C₇H₆BNO₂ (P2₁/c) / r2SCAN+rVV10 shifted to the HSE06 gap / optical absorption edge at 1 μm⁻¹ (direct transitions only): 4.61 eV / theoretical absorption onset energy minus bandgap: 0.23 eV / optical absorption edge at 10 μm⁻¹ (direct transitions only): 4.65 eV / absorption coefficient at 589 nm from direct transitions: 0.00 per μm / photovoltaic efficiency limit of a 0.5 μm film from direct optical transitions: 0.0 %
SrIrIn (Pnma) / r2SCAN meta-GGA / Drude plasma frequency: 3.62 eV / root-mean-square Fermi velocity: 5.44 ×10⁵ m/s / ρλ: 21.7 ×10⁻¹⁶ Ω m² / smallest principal plasma frequency: 3.36 eV / largest principal plasma frequency: 4.07 eV / ρλ along the most favorable axis: 16.8 ×10⁻¹⁶ Ω m²
BaSn₂F₆ (C2/c) / r2SCAN meta-GGA / elastic modulus c11: 62.4 GPa / elastic modulus c12: 14.4 GPa / elastic modulus c13: 16.3 GPa / elastic modulus c22: 27.9 GPa / elastic modulus c23: 19.4 GPa / elastic modulus c33: 59.0 GPa
Pb2(CO3)Cl2 (P4/mbm) / r2SCAN meta-GGA / nearest-neighbour C–O distance: 1.28 angstrom / nearest-neighbour Pb–O distance: 2.37 angstrom / nearest-neighbour Pb–Cl distance: 3.04 angstrom
Mg₂CrTaO₆ (P2₁/m) / r2SCAN+U / absolute value of the spin moment μ_S at the Cr site (SOC included): 2.44 Bohr magnetons
Ba2PtSi3 (Pmm2) / r2SCAN meta-GGA / nearest-neighbour Pt–Si distance: 2.37 angstrom / minimum Si–Si interatomic distance: 2.42 angstrom / nearest-neighbour Ba–Si distance: 3.46 angstrom / nearest-neighbour Ba–Pt distance: 3.48 angstrom
Ti6ZnAl5 (Cmmm) / r2SCAN meta-GGA / elastic modulus c44: 117 GPa / elastic modulus c55: 118 GPa / elastic modulus c66: 86.1 GPa
Ca₂LaAl₆ (P6/mmm) / r2SCAN meta-GGA / occupation n_5d per La atom: 2.5 / centroid of the occupied La 5d PDOS (E_F = 0): -1.95 eV / occupation n_4f per La atom: 0.1 / centroid of the occupied La 4f PDOS (E_F = 0): -1.54 eV / occupation n_3p per Al atom: 2.4 / centroid of the occupied Al 3p PDOS (E_F = 0): -2.37 eV
Na₃YBi₂Se₆ (C2/m) / r2SCAN+rVV10 shifted to the HSE06 gap / static index of refraction (electronic only): 2.86 / high-frequency dielectric constant ε_∞: 8.19 / refractive index at 589 nm: 3.24 / optical birefringence (λ → ∞): 0.234 / 589 nm birefringence: 0.372 / optical absorption edge at 1 μm⁻¹ (direct transitions only): 2.88 eV
K2SrThTe4 (P2/m) / r2SCAN+rVV10 / effective mass of electrons: 0.76 m0
Tl₃CrBr₆ (P2₁/c) / r2SCAN+U+rVV10 / barycentre of the filled part of the Br 4p band referenced to the valence band edge E_v: -1.91 eV
VMoIr₂ (P4/mmm) / r2SCAN meta-GGA / imaginary part of the interband dielectric function at 0.5 eV: 33 / imaginary part of the interband dielectric function at 0.75 eV: 20 / imaginary part of the interband dielectric function at 1 eV: 25 / imaginary part of the interband dielectric function at 1.25 eV: 37 / imaginary part of the interband dielectric function at 1.5 eV: 33 / imaginary part of the interband dielectric function at 2 eV: 35